DFT results

Q: What does r²SCAN give for Cd2SnO4 (cadmium stannate) (space group C2/m)?
A: The wavenumber of the lowest-lying optical phonon at the Brillouin zone centre (negative if imaginary) is 75.20 cm-1, the directionally averaged lattice thermal conductivity κL at 300 K is 6.010 W/m-K and the isotropic average of the lattice thermal conductivity tensor at 300 K in the absence of isotopic disorder is 6.064 W/m-K.

Task: estimate the r²SCAN+D4 result for SiO2 (silica) (space group C2221).
Answer: wavenumber of the lowest-lying optical phonon at the Brillouin zone centre (negative if imaginary) 54.68 cm-1, average electronic part of the relative permittivity 2.187 and long-wavelength refractive index n∞ averaged over polarisation directions 1.479
Measurements on SiO2 (amorphous) find an electronic permittivity of 2.25. Measurements on SiO2 (quartz, P3121) find a refractive index of 1.553 (at 589.3 nm, 293 K).

Q: What does r²SCAN give for ordered Cd0.6Mg0.4Se0.2Te0.8 (space group I-4m2) (2 GPa)?
A: The wavenumber of the lowest-lying optical phonon at the Brillouin zone centre (negative if imaginary) is 28.07 cm-1, the average electronic part of the relative permittivity is 6.265 and the long-wavelength refractive index n∞ averaged over polarisation directions is 2.503.

Q: What does PET-MAD-S 1.6 (machine-learned potential) give for Hg2Cd3S2Te3 (space group Imm2) (on the lattice of Hg2Zn3S2Te3)?
A: The wavenumber of the lowest-lying optical phonon at the Brillouin zone centre (negative if imaginary) is -26.52 cm-1.